Crystal  Symmetry  Case  Theory  Remark  Result
GaSiSb  I4_1md  -  r2SCAN+rVV10  -  mass density 4.77 g/cm^3; decomposition energy ΔE_d (compound minus competing phases) 134 meV/atom; cohesive energy per atom 3.55 eV/atom
MnGeO3  R3c  -  DFT-r2SCAN  -  compression modulus 202 GPa
SrMo2O6  P1  -  DFT-r2SCAN  -  formation energy from the elements -2.48 eV/atom
Cs2Mn3S4  Ibam  -  DFT-r2SCAN  -  largest site-resolved magnetic moment 4.13 μB; μ_0M_s 0.00 T; magnetic energy difference ΔE = E_other − E_FM (lowest-energy other order) -273 meV per magnetic atom
TmSc3O6  Ibca  -  DFT-r2SCAN  -  average volume per atom 12.4 A^3/atom
Zr5GaBi2  I4/mcm  -  r2SCAN+rVV10  -  mass density 8.92 g/cm^3; decomposition energy ΔE_d (compound minus competing phases) -15 meV/atom; cohesive energy per atom 5.35 eV/atom; density of states at the Fermi level 0.52 per eV per atom
RuSi2O7  P1  -  r2SCAN+rVV10  the magnetic order is undecided  largest site-resolved magnetic moment 1.10 μB; μ_0M_s 0.05 T
In3GaBi4  P-43m  -  r2SCAN+rVV10  -  shear modulus of elasticity 18 GPa; elastic modulus 47 GPa
In2NbO5  Cm  -  DFT-r2SCAN  -  mass density 6.10 g/cm^3; decomposition energy ΔE_d (compound minus competing phases) 51 meV/atom; cohesive energy per atom 5.40 eV/atom
BaPd6TiSe2S6  R-3  -  DFT-r2SCAN  -  shear modulus of elasticity 29 GPa; elastic modulus 79 GPa
InVF6  R-3  -  DFT-r2SCAN  -  calculated bandgap 1.17 eV
ScGa5As  Cm  -  DFT-r2SCAN  -  formation energy from the elements -0.40 eV/atom
eta-Nb3Fe3N  Fd-3m  -  DFT-r2SCAN  -  largest site-resolved magnetic moment 2.74 μB; μ_0M_s 0.87 T; Fermi-level spin polarization magnitude 89 %; magnetic energy difference ΔE = E_other − E_FM (lowest-energy other order) 87 meV per magnetic atom
La2PtO5  P4_2/m  -  DFT-r2SCAN  -  magnetic moment 0.00 μB per atom
CuFeIn2O5  P-6m2  -  r2SCAN+U  -  largest site-resolved magnetic moment 3.83 μB; μ_0M_s 0.00 T; magnetic energy difference ΔE = E_other − E_FM (lowest-energy other order) -194.2 meV per magnetic atom
Y2WN4  Fd-3m  spin-unpolarized  DFT-r2SCAN  -  formation energy from the elements -1.29 eV/atom